At the PBEsol with a finer k-mesh on r²SCAN+rVV10 geometries level, the TaN/Al₀.₆₇Sc₀.₃₃N/TaN stack in short circuit ((0001)-oriented wurtzite film, Ta-terminated (111) electrodes) (8 cation planes thick, ordered alloy with zigzag chains of the rarer cation, rock-salt TaN strained to fit the film, abrupt single-domain model, polarized from bottom to top, with one N moved from the film's outermost layer into the electrode at the top interface, one per 55 Å², neutral cell) (remark: not checked against measurements; the electrode is strained by up to 5.4%; an electrode reconstructed; the defect may be spread over several sites) shows an energy to move that N into the electrode of 1.62 eV.